Computed values

Compound  Space group  Case  Method  Remark  Relative total energy (Pa-3 phase taken as zero) [meV per atom]
CO2  P42/mnm  started as P42/mnm  MACE-MPA-0 (machine-learned potential)  doubtful: it includes the strain energy of another functional's geometry  2.15